When ordered In0.5Al0.25Ga0.25P0.75As0.25 (Cm, no. 8) is calculated with GFN1-xTB (tight binding), the incompressibility is 70 GPa.